(11-20)-oriented AlCu2Ni surface (space group #156), 8.0 Å thick by MACE-MPA-0 (machine-learned potential) => surface energy γ 1.43 J/m2
ordered Sn0.25Si0.75C (space group #156) by PET-OMAD-S (machine-learned potential) => cell volume per atom 11.7 A^3/atom
(100)-oriented B27 TiSi surface, 12.9 Å thick by GGA-PBEsol => electron work function 2.98 eV
Al2RhRu (space group #123) by SevenNet-0 (machine-learned potential) => formation enthalpy -0.93 eV/atom
Sc2Pb2Se5 (space group #164), I_Se (next to 3 Sc), 1 in every 20 substituted by LDA (remark: doubtful: it includes the strain energy of another functional's geometry) => ΔE_sub -0.39 eV
(0001)-oriented hexagonal Lu2O3 surface, 11.4 Å thick by rSCAN (remark: doubtful: it includes the strain energy of another functional's geometry) => surface energy γ 0.91 J/m2
TaMo2ReS8 (space group Imm2), Sb substituting for S (site 4 of 4), 12.5% Sb by PBE+D3(BJ) => cell parameter a 3.182 Å, unit-cell edge length b 25.06 Å, lattice parameter c 5.484 Å, avg. dopant–NN distance (3 neighbors) 2.788 Å, ΔV_atom/V_atom 4.185 %
RbK5S6 (space group #38), neutral O_i, 36-atom supercell, elemental reference states by SevenNet-0+D3(BJ) (machine-learned potential) => ΔEf -1.52 eV
(100)-oriented MoTa surface (space group #65), 8.0 Å thick by GGA-PBEsol => surface energy γ 3.47 J/m2
(110)-oriented Cu2AgPt surface (space group #25), 8.8 Å thick by r²SCAN => ⟨dNN⟩ 2.588 Å, vertical distance between the film's topmost and bottommost nuclei 6.990 Å, closest atom–atom distance 2.556 Å
MgGaAlSe4 (space group I-4), neutral Ga-on-Al antisite, 35-atom cell by GGA-PBEsol => mean outward NN displacement Δr around the defect 0.018 Å, largest atomic shift in the host crystal 0.029 Å
AgAl (space group R-3m), (10-11) surface, 5.1 Å film by PET-MAD-S 1.6 (machine-learned potential) => surface energy γ 0.94 J/m2
ordered In0.375Al0.625As (space group #38) by GGA-PBEsol (remark: doubtful: it includes the strain energy of another functional's geometry) => formation enthalpy -0.33 eV/atom
Al2W3Ta3 (space group #155) by PET-OMAD-S (machine-learned potential) => polycrystalline shear modulus in the Voigt-Reuss-Hill approximation 92.13 GPa, VRH-averaged elastic modulus E 240.4 GPa, elastic stiffness c11 322.6 GPa, elastic stiffness c12 140.0 GPa, elastic stiffness c13 154.5 GPa, elastic stiffness c33 305.1 GPa
Sb4S3Se3 (space group Pmn21), sheet, 2 layers by r²SCAN+D3(BJ) => cleavage energy Ecl 0.46 J/m2
Mo2W2S7Te (space group #156) by r²SCAN+D3(BJ) => cell parameter a 3.209 Å, lattice parameter c 25.20 Å